First-principles data

Q: What does DFT (PBEsol) give for Hf5Mn4Fe (110) [P4/mmm] (8.8 Å slab)?
A: The electron work function is 4.40 eV.

Task: estimate the r2SCAN+SOC result for TiMo6 (100) [Fmmm] (4.7 Å slab).
Answer: electron work function 3.84 eV

Task: estimate the r2SCAN meta-GGA result for the (110) surface of CrCoB [Fmmm] (5.3 Å film) (remark: doubtful).
Answer: electron work function 4.04 eV

Q: What does HSE06 hybrid DFT give for Mg4Au2In (10-11) [R-3m] (7.9 Å slab)?
A: The electron work function is 3.44 eV.

Task: estimate the DFT (PBEsol) result for TiVS3 (010) [P2_1/m] (9.7 Å slab).
Answer: electron work function 4.95 eV

Q: What does vdW-DF-cx give for a sheet of GaSnTe [R-3m] (1-layer)?
A: The electron work function is 4.34 eV.

Q: What does HSE06 hybrid DFT give for the (101) surface of Nb4BSi [P4/mcc] (5.7 Å film)?
A: The electron work function is 3.57 eV.

Task: estimate the r2SCAN+D3(BJ)-ATM+SOC result for the (100) surface of BaAu4As2 [C2/m] (4.0 Å film).
Answer: electron work function 3.93 eV

Q: What does rMS-RPBEl give for the (111) surface of Pd3Ag [Pm-3m] (9.0 Å film)?
A: The electron work function is 4.85 eV.

Q: What does DFT (PBEsol) give for Ca2Pd2Au3 (001) [C2/m] (19.2 Å slab)?
A: The electron work function is 4.41 eV.

Q: What does DFT (PBEsol) give for Fe4Pt2Pd3 (100) [C2/m] (8.0 Å slab)?
A: The electron work function is 4.65 eV.

Task: estimate the r2SCAN+SOC result for PdAuIn2 (10-10) [P-3m1] (10.9 Å slab).
Answer: electron work function 4.00 eV